{"formula": "β-Si3N4(0001) with 6.0 OH and 6.0 NH per nm², carrying the product of O-H* + Mo(NtBu)2(NMe2)2 → O-Mo(NtBu)2(NMe2)* + HNMe2", "case": "reaction Mo(NtBu)2(NMe2)* + H2 → MoH(NtBu)(NHtBu)(NMe2)*, 1.50 nm² cell", "xc": "r²SCAN+rVV10", "remark": "the precursor's own reaction is doubtful; the slab has a lower form", "bond distance of the new H-N bond in the final state [Å]": 1.02, "bond distance of the new Mo-H bond in the final state [Å]": 1.70}